Formula; Space group; System; Theory; Remark; Result
CuNi₆Ge; P-6m2, #187; Fe_Ni center (site 1 of 2), on 1 of 18 sublattice sites; r2SCAN; -; "mean density of states in a window of roughly ±0.4 eV centred on E_F 0.870 states/eV per atom; spin polarization near the Fermi level -49.44 %; cell spin magnetic moment 9.496 Bohr magnetons; largest atomic spin magnetic moment 3.042 Bohr magnetons"
InAsS₃; Pnma, #62; Bi_As center, on 1 of 8 sublattice sites; r²SCAN+D3(BJ); -; "a-axis lattice constant 9.447 Å; cell length b 3.715 Å; c-axis lattice parameter 13.24 Å; ⟨d_NN⟩ (dopant site, 3-fold coordination) 2.682 Å; volumetric strain based on volume per atom 0.769 %"
spinel magnesium indium selenide; -; neutral Va_Mg center, 28 atoms/cell; HSE06; doubtful: the run may have ended in a false, metastable or unconverged electronic or spin state; "calculated maximum bandgap in the neighbourhood of the Fermi energy 1.762 eV; calculated HOMO-LUMO energy gap ΔE_HL 0.000 eV"
Ni₃CoHf₂Si₄; P-4m2, #115; neutral Ni_Hf center, supercell size: 40 atoms, reference: pure elements; PBEsol; -; ΔE_f 3.4 eV
Pd₂Ca₆Ge; P31m, #157; Ag_Pd center, on 1 of 6 sublattice sites; r2SCAN; -; substitutional energy 0.8 eV
La4NS3Cl3; P63mc; P substituting for N, 1 in 4; HSE06; doubtful: it includes the strain energy of another functional's geometry; substitutional energy 2.8 eV
Al₄AgCu₅Co₄; P-1, #2; -; PBEsol; doubtful: the cell and its end members may not have kept one structure; formation energy referenced to the C2/m phases of Co₂Ag₃Al₂ and Co₂Cu₃Al₂ 9.302 meV atom⁻¹
Al₂ZnSc₃; P4/mmm, #123; (110)-oriented surface, thickness t = 7.0 Å; r2SCAN; -; "average nearest-neighbor distance 2.886 Å; film thickness (nucleus to nucleus) 4.785 Å; shortest interatomic contact 2.802 Å"
Al₂Au₂Sr; P4/nmm, #129; neutral Va_Sr center, supercell size: 40 atoms, reference: pure elements; PBEsol; -; ΔE_f 3.5 eV
Sc₄SiTe₃; I4/mmm, #139; Sb_Si center, on 1 of 4 sublattice sites; LDA; -; mean density of states in a window of roughly ±0.4 eV centred on E_F 0.519 states/eV per atom
BiAg₄Sb; F-43m, #216; Ge_Bi center, on 1 of 4 sublattice sites; r2SCAN; -; mean density of states in a window of roughly ±0.4 eV centred on E_F 0.385 states/eV per atom
Al₅W₂; P4/mbm, #127; (100)-oriented surface, thickness t = 13.7 Å; PBEsol; doubtful; mean density of states in a window of roughly ±0.2 eV centred on E_F 0.553 states/eV per atom
Hg₂CdSeTe₂; C2, #5; In_Cd center, on 1 of 4 sublattice sites; PET-MAD-S 1.6 (machine-learned potential); -; substitutional energy 0.3 eV
Nb8FeCo7Si8; Fmm2; close pair; r2SCAN; -; "calculated maximum bandgap in the neighbourhood of the Fermi energy 0.890 eV; calculated HOMO-LUMO energy gap ΔE_HL 0.000 eV"
Cu₄Rh₃; I4/mmm, #139; -; SCAN+rVV10; doubtful: it includes the strain energy of another functional's geometry; enthalpy of formation 0.1 eV per atom
InNa₅O₄; Pmmn, #59; (100)-oriented surface, thickness t = 11.0 Å; HSE06; -; calculated electronic band gap 2.7 eV
Zr2Fe8Si3Ge; Amm2; -; PBEsol; -; "formation energy referenced to the P42/mnm phases of ZrFe₄Si₂ and ZrFe₄Ge₂ 0.445 meV atom⁻¹; Poisson's ratio (Voigt–Reuss–Hill average) 0.296; longitudinal sound velocity v_l (polycrystalline) 6.796 km/s; isotropic aggregate V_S 3.656 km/s; elastic Debye temperature θ_D 524.8 K"
ZrOsAs; P31m; -; MS-PBEl; -; mean density of states in a window of roughly ±0.4 eV centred on E_F 0.474 states/eV per atom
Sn₂SrAs₂; R-3m, #166; (11-20)-oriented surface, thickness t = 8.4 Å; HSE06; -; calculated minimum direct energy gap 0.595 eV
BaCa2Mg; P4/mmm; (110) surface, 11.1 Å film; r2SCAN; -; calculated electronic band gap 0.0 eV
vacancy-ordered double perovskite rubidium hexachloroplatinate(IV); Fm-3m, #225; Sr_Rb center, on 1 of 8 sublattice sites; r2SCAN; doubtful; substitutional energy -1.8 eV
CoRuSc₄; I422, #97; -; r²SCAN+rVV10; -; volume per atom 19 A^3/atom
CuCaSb; P6₃/mmc, #194; Te_Sb center, on 1 of 8 sublattice sites; PBEsol; -; substitutional energy 0.1 eV
LaRuCo2; R3m; (11-20) surface, 4.1 Å film; r2SCAN; -; "average nearest-neighbor distance 2.438 Å; film thickness (nucleus to nucleus) 2.221 Å; shortest interatomic contact 2.372 Å"